Calculated properties

r2SCAN+rVV10 run on Ag2VSe4 (space group P-42m) (remark: metallic, and in good metals electrons carry most of the heat) finished: B/G = 3.37, speed of sound (longitudinal) = 2.47 km s⁻¹, shear-wave speed cs = 1.14 km s⁻¹, average sound velocity = 1.28 km s⁻¹, TD = 127 K, κ_min = 0.29 W m⁻¹ K⁻¹
r²SCAN run on orthorhombic TiAu₃ (space group Pmmn, no. 59) finished: elastic constant C44 = 61.5 GPa, elastic constant C55 = 46.3 GPa, elastic constant C66 = 38.4 GPa
r2SCAN+rVV10 run on trigonal Nb₂TeSe₃ (space group P3m1, no. 156) finished: electron occupation of the 4p subshell per selenium atom = 4.3, band center ε_4p − EF of occupied Se states = -3.13 eV
r²SCAN run on Sr2Au4Al3Sn (space group P-4m2) finished: density of states at the Fermi level = 0.35 per eV per atom
r2SCAN+U+rVV10 run on trigonal MnUCl₆ (space group P3̄1c, no. 163) finished: V/N = 27.6 Å3/atom
HSE run on cubic strontium fluorotitanate (space group Fm3̄m, no. 225) finished: theoretical energy band gap = 7.16 eV
r²SCAN run on orthorhombic Y₂IrSi (space group Amm2, no. 38) finished: theoretical energy band gap = 0.00 eV
r²SCAN run on Zr8Pd3In (space group P4/mmm) finished: electron occupation of the 5p subshell per indium atom = 2.3, band center ε_5p − EF of occupied In states = -2.70 eV
r²SCAN run on rhombohedral NaY₂SbO₆ (space group R3, no. 146) finished: V/N = 13.6 Å3/atom
r²SCAN run on tetragonal ScNiIrSi₂ (space group I4̄m2, no. 119) finished: V/N = 14.7 Å3/atom
r²SCAN run on PrNi5 (space group P6/mmm) finished: modulus of elasticity in shear = 68.1 GPa, E = 178 GPa, Poisson's ratio (μ) = 0.31, calculated density = 8.68 g/cm^3, bulk modulus = 152 GPa, universal anisotropic index = 0.16 [experiment: density 8.55 g/cm³ (CaCu5 type, X-ray density from lattice constants)]
HSE run on Mn2SeBr2 (space group R-3m) finished: theoretical energy band gap = 3.34 eV